SiO₂/Ge(001) stack, O atom (bonded to 1 Si at 1.60 Å and 1 Ge at 1.76 Å with an angle of 149°; 0.4 Å into the amorphous SiO2 from the interface) in a stack by r²SCAN ΔSCF on HSE06 geometries (remark: atoms' shifts narrowly missed their lab check; one small model of the interface) -> O 1s XPS peak shift towards higher binding energy from the average position inside the amorphous SiO₂ -1.18 eV
gas-phase dissociative ionization e⁻ + InMe3(C2H4) → InMe2(C2H4) + CH3⁺ + 2 e⁻ by PBE0-D3(BJ)//ωB97X-D3(BJ) (remark: not checked against measurements) -> thermochemical reaction threshold ΔE(0 K) 12.47 eV
gas-phase electron-impact dissociative ionization AsFBr + e⁻ → F⁺ + AsBr + 2e⁻ by CCSD(T)//ωB97X-D3(BJ) (remark: not checked against measurements) -> thermochemical reaction threshold ΔE(0 K) 21.60 eV
amorphous HfO₂ surface at a coverage of 6.7 OH per nm², surface O atom (bonded to H and 2 Hf, and to Si of the adsorbate; 1.8 Å below the adsorbate-free surface's top heavy atom) beside intact adsorbed Si(OEt)4, areal coverage of 0.84 per square nanometer by HSE06 ΔSCF on r²SCAN+rVV10 geometries (remark: its lab check passed, but had no case like this; one small patch, and a learned potential made the glass; a bond of the surface opens) -> O 1s XPS binding energy referred to the vacuum level of the surface before adsorption and calibrated to a single measured peak 537.28 eV, O 1s core-level shift with respect to the substrate line 2.93 eV